Simulation summary

Task: estimate the AMSET without the carriers' screening of phonons (r2SCAN's bands fitted to HSE06's, with spin-orbit coupling) result for MoPo2 [P63/mmc, #194] (temperature: 600, bands: hse06, carriers: electrons, doping: 19).
Answer: mobility of electrons at 600 K by AMSET 135 cm²/(V s), mobility of electrons at 600 K by AMSET along the second-best axis 140 cm²/(V s), share of polar phonons in the pure crystal's scattering of electrons at 600 K 84 %, rate at which polar phonons scatter electrons in the pure crystal at 600 K 14.4 per ps, mobility with 10¹⁹ electrons per cm³ at 600 K by AMSET 85 cm²/(V s) and conductivity with 10¹⁹ electrons per cm³ at 600 K by AMSET 136 S/cm

Q: What does DFT (r2SCAN) give for YCa3O4 [I4/mmm, #139]?
A: The contrast of the reflectance between polarisations at 633 nm is 23 points, the mean ε2 of the transitions between bands from 800 to 2500 nm is 0.7, the mean absorption of a small sphere in water from 700 to 1350 nm is 56.5 μm² per μm³ and the mean absorption of a small sphere in water from 400 to 700 nm is 7.7 μm² per μm³.

Task: estimate the DFT (r2SCAN) result for In2AgNaSe4 [R-3m, #166] (temperature: 300).
Answer: lattice thermal conductivity along c at 300 K by the Boltzmann equation in r2SCAN 0.51 W/(m K)

Task: estimate the DFT (r2SCAN) result for BeLi2SiS4 [P-42c, #112].
Answer: volume 18 Å³/atom

Q: What does hybrid DFT (HSE06) give for RuPbBa3O6 [R-3c, #167]?
A: The computed least direct gap is 1.70 eV.

Q: What does DFT (r2SCAN) give for NaCu2 [Fd-3m]?
A: The redness a* less yellowness b* is -3.0.

Task: estimate the DFT (r2SCAN) result for the (1 1 1) surface plane of Ti2Ni-type NiHf2 (treated as non-magnetic).
Answer: work function 3.3 eV

Task: estimate the r2SCAN+rVV10 result for InGeSe3 [R-3].
Answer: net magnetic moment 0.0 μB/atom

Task: estimate the DFT (r2SCAN) result for Ba6V4SeS15 [R3c].
Answer: net magnetic moment 0.0 μB/atom

Task: estimate the r2SCAN+rVV10 result for AlYLa2Te6 [Cmc21, #36].
Answer: net magnetic moment 0.0 μB/atom

Q: What does DFT (r2SCAN) give for LaFeSi3 [I4mm]?
A: The shear modulus is 72 GPa and the Young's modulus is 178 GPa.

Task: estimate the r2SCAN+rVV10 result for Th4As5S3 [P4mm, #99].
Answer: shear modulus 57 GPa and Young's modulus 144 GPa